DFT results

| Crystal | Space group | System | Theory | Result |
|---|---|---|---|---|
| Cd₃Zn₅S₈ | P3m1 | - | HSEsol | calculated band gap 2.2 eV |
| Rb₂GeS₃ | C2/m | +3% biaxial strain in the (001) plane | PBEsol | lattice constant a 13.84 Å; lattice constant b 7.036 Å; lattice constant c 9.637 Å; density 3.002 g/cm³; mean distance to the nearest neighbour 2.574 Å; shortest distance from Ge to its first shell of neighbours 2.173 Å |